Simulation summary

With r2SCAN+rVV10, we obtain for the reaction AlCl3(N2H4)* + 3 H* (on O) → Al vacancy holding 3 H + AlCl3(N2H4)(g) at a top Al atom (originally bonded to 3 O) on unmodified α-Al2O3(0001) surface (1.37 nm² supercell) (remark: not checked against measurements; a state may be metastable) a desorption energy of the volatile etch product of 2.87 eV.
With transition-state theory on ωB97M-V//r2SCAN+rVV10, we obtain for the reaction O-Mn(EtCp)* + HCOOH → O-Mn(O2CH)* + EtCpH (co-reactant's ligand exchange; following O-H* + Mn(EtCp)2 → O-Mn(EtCp)* + EtCpH; the grafted Mn is bonded to one O and one OH of the surface) on α-cristobalite SiO2(101) with single silanols (one OH per surface Si) at 4.9 per nm² (1.63 nm² supercell) (remark: r2SCAN+rVV10 missed its lab check on barriers) a decadic logarithm of the rate per available site in 1/s, from the gas phase over the barrier, at 1 Torr and 300 °C of 4.5, a decadic logarithm of the rate per available site in 1/s, from the gas phase over the barrier, at 1 Torr and 400 °C of 4.0, a log10 of the rate coefficient in s⁻¹ for crossing the barrier out of the adsorbed state at 100 °C of 5.3, a log10 of the rate coefficient in s⁻¹ for crossing the barrier out of the adsorbed state at 200 °C of 7.0, a log10 of the rate coefficient in s⁻¹ for crossing the barrier out of the adsorbed state at 300 °C of 8.0 and a log10 of the rate coefficient in s⁻¹ for crossing the barrier out of the adsorbed state at 400 °C of 8.8.
Calculations on an interstitial H atom beneath the Ti(0001) surface (1.9 H atoms/nm², lowest-energy site within 2.15 Å below the surface) with rev-vdW-DF2 (remark: magnetic, but relaxed without spin) yield a ν_min(H) (lowest of 3 modes, fixed host) of 962 1/cm, an intermediate frequency among the three frozen-host vibrational modes of the hydrogen atom of 971 1/cm and a largest of the three hydrogen vibration frequencies in the rigid-lattice approximation of 990 1/cm.
Calculations on the gas-phase protolysis WH2Cp2 + PH3 → WH2(PH2)Cp + CpH with PBE0-D3(BJ)//ωB97X-D3(BJ) (remark: the same calculation in ωB97M-V missed its lab check on activation energies) yield a relative enthalpy ΔH of the singlet TS in step 1 of 2 at 298 K (separated reactants as zero) of 155.6 kJ/mol.